Calculated properties

CaIr5 in No. 191
functional: r2SCAN
E_form: -0.06 eV atom⁻¹